Computed values

## Na2CuCl3 (I4/mmm)
GGA-PBEsol results
bulk modulus B0: 33 GPa

## tetragonal AuCuTa (P4/nmm)
PET-OMat-S (machine-learned potential) results
lowest Γ-point phonon frequency excluding acoustic modes (imaginary reported as negative): 35.50 cm⁻¹